Computed values

Crystal & Case & Theory & Remark & Result \\
\hline
W(110) with a (2×1) overlayer of 0.5 ML O in threefold hollow sites & tetrakis(ethylmethylamido)hafnium adsorbed, 1.13 nm² periodic slab model & r2SCAN+rVV10 & crowded by its periodic images & d$_{min}$(Hf_molecule–W_surface) 3.24 Å \\
monoclinic HfO$_{2}$(001) after amination to coverages of 3.8 nm⁻² bridging NH$_{2}$ and 3.8 nm⁻² bridging OH & reaction O-H* + Hf(NMe2)4 → O-Hf(NMe2)3* + HNMe2 (Hf(NMe2)4 = tetrakis(dimethylamido)hafnium), 1.06 nm² periodic slab model & rev-vdW-DF2//r2SCAN+rVV10 & not checked against measurements; the slab has a lower form & reaction energy from the separated reactants to the adsorbed products -1.02 eV; reaction energy between isolated reactants and isolated products -0.94 eV; ΔE$_{r}$ for non-interacting reactants going to non-interacting products, with the surface annealed -1.53 eV; reaction energy for desorption of the gaseous product 0.08 eV \\
Ru(0001)-(2×2)-O (0.25 ML, hcp sites) & reaction [C6H6N]H* + Ru(EtCp)2 → [C6H6N]Ru(EtCp)* + EtCpH (Ru(EtCp)2 = bis(ethylcyclopentadienyl)ruthenium) at a full inhibitor layer of aniline (bound by aniline → C6H6N* + ½ H2; 4.0 per nm²), less one molecule per cell,, 1.76 nm² periodic slab model & r2SCAN+rVV10 & - & interatomic distance between the reacting hydrogen and carbon atoms at the transition state 1.35 Å; interatomic distance between the reacting ruthenium and nitrogen atoms at the transition state 2.12 Å; interatomic distance between the reacting nitrogen and hydrogen atoms at the transition state 1.35 Å; r$_{TS}$(Ru–C), shortest of 5 reacting contacts 2.14 Å; TS Ru–C distance (reacting, longest of 5) 3.10 Å \\
pristine Cu(111) & reaction [C4H9S]* + Si(OH)(OtBu)3 → OH* + [C4H9S]Si(OtBu)3 (Si(OH)(OtBu)3 = tris(tert-butoxy)(hydroxy)silane) at a full inhibitor layer of butanethiol (bound by BuSH → C4H9S* + ½ H2; 6.1 per nm²), 1.48 nm² periodic slab model & optB88-vdW//r2SCAN+rVV10 & not checked against measurements; a surface atom is drawn up, over an unknown barrier; an inhibitor lifts off the surface, over an unknown barrier; from a constrained structure, not a true saddle & saddle-point energy relative to the isolated reactants 3.59 eV; E$_{TS}$ − E$_{IS}$, with the adsorbed state as initial state (IS) 4.41 eV \\
pristine Mo(110) & reaction [C3H4F3S]* + MoCl5 → Cl* + [C3H4F3S]MoCl4 at a full inhibitor layer of CF3C2H4SH (bound by CF3C2H4SH → C3H4SF3* + ½ H2; 5.9 per nm²), 1.54 nm² surface unit cell, gas-phase pressure of 10 Pa & transition-state theory on optB88-vdW//r2SCAN+rVV10 & not checked against measurements; a structure isn't fully relaxed; from a constrained structure, not a true saddle; the final products' energy is unknown; the top may be a constrained point on the way into the layer; with estimated vibrations & lg(r$_{net}$ / s⁻¹) per site, competing pathways excluded, T = 250 °C -49.5; lg(r$_{net}$ / s⁻¹) per site, competing pathways excluded, T = 400 °C -38.7; lg(r$_{net}$ / s⁻¹) per site, competing pathways excluded, T = 550 °C -31.7 \\
bare TiN(100) slab & reaction Ru(tmm)(CO)3 → Ru(tmm)(CO)2* + CO* (Ru(tmm)(CO)3 = tricarbonyl(trimethylenemethane)ruthenium) at a full inhibitor layer of pentanenitrile (bound by BuCN → C5H8N* + ½ H2; 2.8 per nm²), 1.78 nm² periodic slab model & rev-vdW-DF2//r2SCAN+rVV10 & not checked against measurements; from a constrained structure, not a true saddle & saddle-point energy relative to the isolated reactants 0.78 eV; shift of the transition-state energy by the inhibitor, inhibited less uninhibited surface, each at its best site 1.08 eV \\
amorphous SiO2 with 4.1 OH per nm² & reaction O-[C3H9Si]* + TiI4 → O-TiI3* + [C3H9Si]I at a full inhibitor layer of (dimethylamino)trimethylsilane (bound by SiMe3(NMe2) + H* → SiC3H9* + C2H7N; 2.8 per nm²), 1.45 nm² cell & r2SCAN+rVV10 & one patch of a glass that a learned potential made; the slab has a lower form & interatomic distance between the reacting silicon and iodine atoms at the transition state 3.08 Å; interatomic distance between the reacting titanium and oxygen atoms at the transition state 2.05 Å; interatomic distance between the reacting silicon and oxygen atoms at the transition state 2.44 Å; interatomic distance between the reacting titanium and iodine atoms at the transition state 2.73 Å \\
amorphous Ta2O5 with 4.7 OH per nm², carrying the product of O-H* + Ru(acac)3 → O-Ru(acac)2* + Hacac & reaction Ru(acac)2* + H2 → RuH(acac)* + Hacac, 1.27 nm² periodic slab model & optB88-vdW//r2SCAN+rVV10 & not checked against measurements; a higher saddle may lie on the way; a structure isn't fully relaxed; an unconfirmed saddle; one patch of a glass that a learned potential made; the slab has a lower form & saddle-point energy relative to the isolated reactants 0.84 eV \\
amorphous Si3N4 with 4.3 F and 4.3 NH per nm² & reaction N-H* + Hf(MeCp)2Me(OMe) → N-Hf(MeCp)2Me* + MeOH (Hf(MeCp)2Me(OMe) = methoxo(methyl)bis(methylcyclopentadienyl)hafnium), 1.16 nm² cell, gas at 10 Pa & transition-state theory on optB88-vdW//r2SCAN+rVV10 & r2SCAN+rVV10 missed its lab check on sticking probabilities; its edge-sharing tetrahedra may be unusually reactive; one patch of a glass that a learned potential made; the slab has a lower form; with estimated vibrations & lg(r$_{net}$ / s⁻¹) per site, competing pathways excluded, T = 150 °C -3.7; lg(r$_{net}$ / s⁻¹) per site, competing pathways excluded, T = 250 °C -3.8; lg(r$_{net}$ / s⁻¹) per site, competing pathways excluded, T = 350 °C -3.7; lg(r$_{net}$ / s⁻¹) per site, competing pathways excluded, T = 450 °C -3.7 \\
OH-terminated amorphous Al$_{2}$O$_{3}$ (7.2 OH nm⁻²) & diethylzinc adsorbed on a full inhibitor layer of aniline (bound by aniline + OH* → C6H6N* + H2O; 4.5 per nm²), 1.11 nm² periodic slab model & rev-vdW-DF2//r2SCAN+rVV10 & not checked against measurements; one patch of a glass that a learned potential made; the slab has a lower form & adsorption energy for molecular (undissociated) adsorption, negative if favorable -0.40 eV \\
bare Co(0001) & reaction Ru(cymene)(chd) → Ru(cymene)* + chd* (Ru(cymene)(chd) = (1,3-cyclohexadiene)(p-cymene)ruthenium), 1.47 nm² cell & rev-vdW-DF2//r2SCAN+rVV10 & r2SCAN+rVV10 missed its lab check on barriers & saddle-point energy relative to the isolated reactants -0.16 eV \\
bare Ir(111) & reaction MoCl5 → MoCl4* + Cl* at a full inhibitor layer of (dimethylamino)trimethylsilane (bound by SiMe3(NMe2) → SiC5H14N* + ½ H2; 1.9 per nm²), less one molecule per cell,, 1.59 nm² cell & r2SCAN+rVV10 & - & atoms-in-molecules (AIM) charge of the reacting Mo atom at the transition state 1.61 e; atoms-in-molecules (AIM) charge of the reacting Cl atom at the transition state -0.45 e \\